## A-lanthanum oxide, aluminum dopant on a lanthanum site, charge -1, spin 1/2, about Cs symmetry, nucleus: La with 7 O at 2.37 to 2.83 Å, 3.9 Å from the atom with the most spin
PBEsol on HSE06 geometries results
remark: hardly checked against measurements for such a metal; the cell is far too small for this state; the orbital term is left out, and may be large; the isotropic part lacks core polarization
isotropic ¹³⁹La hyperfine coupling a: -3.53 MHz
axial ¹³⁹La hyperfine coupling b (A∥ = a + 2b): 3.82 MHz